Simulation summary

| Crystal | Space group | Theory | Hill shear modulus [GPa] | Polycrystalline Young's modulus (Hill) [GPa] | ν_VRH | Longitudinal wave speed cL in a polycrystal [km/s] | Polycrystalline shear wave velocity [km/s] | Elastic-constant Debye temperature TD [K] |
|---|---|---|---|---|---|---|---|---|
| VGe2 | Fddd | PET-OMAD-S (machine-learned potential) | 99.64 | 241.8 | 0.213 | 5.987 | 3.615 | 490.9 |